When an O vacancy near the interface of orthorhombic Hf0.5Zr0.5O2(100) on amorphous Al2O3 (5.1 Å into the amorphous Al2O3 from interface 1, at a site bonded to 3 Al) is calculated with r2SCAN meta-GGA (remark: one site in one model; a metastable level in HSE06; a nearby site is lower; a lower state of another sort isn't counted; a lower structure may be missing; the same calculation in HSE06 missed its lab check), the transition level above valence band of orthorhombic Hf0.5Zr0.5O2 (+2/+1) is 3.86 eV.

We ran TASK on H_i near the o-Hf0.5Zr0.5O2(100)/a-SiO2 interface (1.8 Å into the amorphous SiO2 from interface 1, bonded to 1 O at charge +1, bonded to 1 Si at charge -1) (remark: one site in one model; a metastable level in HSE06; the H stays a proton, with its electrons on the stack's own atoms; its depth differs with its charge; the same calculation in HSE06 missed its lab check) and found that its transition level above valence band of orthorhombic Hf0.5Zr0.5O2 (+1/0) is 5.05 eV and its transition level above valence band of orthorhombic Hf0.5Zr0.5O2 (0/-1) is 1.83 eV.